DFT results

InAl5As6 (space group R3), neutral In interstitial, 24-atom cell, from the pure elements
functional: r2SCAN
defect formation energy: 3.9 eV

ordered Hf0.5Zr0.25Ti0.25Te2, neutral V(Hf) defect in a sheet, vs. pure elements, 36 atoms/cell
functional: TM
remark: doubtful: it includes the strain energy of another functional's geometry
defect formation energy: 4.6 eV

AuAg2 (space group I4_1/amd), neutral Ag(Au) defect, supercell size: 24 atoms, chemical potential limit: Ag-rich
functional: TM
remark: doubtful: it includes the strain energy of another functional's geometry
defect formation energy: 0.0 eV

ordered InP0.75Sb0.25 (space group P1), neutral Sb(P) defect (site 1 of 3), vs. pure elements, 32 atoms/cell
functional: HSE06
remark: doubtful: it includes the strain energy of another functional's geometry
defect formation energy: 0.2 eV